Task: estimate the DD-PBE0 on HSE06 geometries result for a nearest-neighbor Ga_{Al}–Zr_{Al} pair in alpha-Al₂O₃ (space group R3̄c) (charge 0, spin 1/2, about C1 symmetry, nucleus: Al with 6 O at 1.82 to 1.98 Å, 3.64 Å from the atom with the most spin) (remark: this charge is never the stable one).
Answer: ²⁷Al quadrupolar coupling constant -3.35 MHz and site spin magnetisation (Voronoi-cell integration) 0.003 electrons

Q: What does r2SCAN on HSE06 geometries give for a nearest-neighbor Hf_{Al}–Hf_{Al} pair in wurtzite AlN (space group P6₃mc) (charge +1, spin 1/2, about Cs symmetry, nucleus: Al with 4 N at 1.88 to 1.89 Å, 3.19 Å from the atom with the most spin, mean of 2 alike)?
A: The ²⁷Al quadrupolar coupling constant is 2.47 MHz and the site spin magnetisation (Voronoi-cell integration) is 0.004 electrons.